- Ba3Rh2In3 (space group Cmcm): DFT-r2SCAN width of the hyperbolic region 0.00 eV, average interband ε₂ between 800 and 2500 nm 33
- Ca2Ni5Ga4 (space group Fmmm): DFT-r2SCAN width of the hyperbolic region 0.00 eV, average interband ε₂ between 800 and 2500 nm 39
- Ga2In3Ni4 (space group C2/m): DFT-r2SCAN width of the hyperbolic region 0.00 eV, average interband ε₂ between 800 and 2500 nm 39
- AuBiSb2 (space group C2/m): r2SCAN+rVV10 width of the hyperbolic region 0.00 eV, average interband ε₂ between 800 and 2500 nm 69
- Ti4V2Mo (space group R-3m): DFT-r2SCAN width of the hyperbolic region 0.00 eV, average interband ε₂ between 800 and 2500 nm 58
- Rh5HfCa2Si2 (space group P4/mbm): DFT-r2SCAN width of the hyperbolic region 0.00 eV, average interband ε₂ between 800 and 2500 nm 29
- GaRh4La2Ge3 (space group P-4m2): DFT-r2SCAN width of the hyperbolic region 0.00 eV, average interband ε₂ between 800 and 2500 nm 40
- ZnPt3Y4 (space group Imm2): DFT-r2SCAN width of the hyperbolic region 0.00 eV, average interband ε₂ between 800 and 2500 nm 51